Calculated properties

Task: estimate the rev-vdW-DF2 result for CH<sub>3</sub>C(C)OH_ads on rhodium (111).
Answer: shortest C–Rh bond length between adsorbate and surface 1.97 angstrom, maximum C–C bond distance in the adsorbate 1.49 angstrom, intramolecular C–H bond length of the adsorbed species 1.10 angstrom, intramolecular C–O bond length of the adsorbed species 1.34 angstrom and intramolecular O–H bond length of the adsorbed species 0.99 angstrom